{"compound": "BaWN3", "space_group": "No. 14", "method": "r2SCAN", "mean Bader basin volume V_Bader of Ba [Å3]": 24.3, "mean Bader basin volume V_Bader of W [Å3]": 12.8, "mean Bader basin volume V_Bader of N [Å3]": 15.6}
{"compound": "Ba3NiC4", "space_group": "No. 12", "method": "r2SCAN", "450 nm reflectance [%]": 24, "550 nm reflectance [%]": 34, "633 nm reflectance [%]": 30, "650 nm reflectance [%]": 32}
{"compound": "EuYbCu2Sb2", "space_group": "P-3m1", "method": "r2SCAN", "Eu spin moment magnitude (with SOC) [μ_B]": 6.87, "total spin mag. moment incl. SO coupling [μB per formula unit]": 7.03}
{"compound": "C8H14N2O2", "space_group": "No. 2", "method": "r2SCAN+rVV10", "mean Bader basin volume V_Bader of C [Å3]": 8.3, "mean Bader basin volume V_Bader of H [Å3]": 6.1, "mean Bader basin volume V_Bader of O [Å3]": 17.1, "mean Bader basin volume V_Bader of N [Å3]": 9.4}
{"compound": "Zn2Sn2As3N", "space_group": "No. 5", "method": "r2SCAN", "real dielectric function ε1(633 nm)": 12, "imaginary relative permittivity (2nk) at 633 nm": 9.1}
{"compound": "Li2CuRuF8", "space_group": "No. 65", "method": "r2SCAN+U", "largest sphere-integrated spin magnetic moment [μ_B]": 1.16}
{"compound": "Bi2CuScSe5", "space_group": "No. 36", "method": "r2SCAN+rVV10", "m*h,a [mₑ]": 0.39, "hole effective mass along the c axis [mₑ]": 1.9, "hole effective mass along the b axis [mₑ]": 18}
{"compound": "Sr3RhP2", "space_group": "No. 62", "method": "r2SCAN+rVV10", "volume per atom [A^3/atom]": 25.6}